Task: estimate the r²SCAN result for CsCl-structured RuAl(110) on both sides of 7.9 H atoms per square nanometre (lower layer first, close-packed rows parallel) (remark: an idealized interface).
Answer: Q_Bader/A of the H -4.0 e/nm²

Task: estimate the r²SCAN result for a junction of two fcc Rh(111) electrodes with 7.1 H atoms per nm² between them (from bottom to top, no twist between close-packed directions, aligned leads) (remark: an idealized interface).
Answer: Q_Bader/A of the H -0.7 e/nm²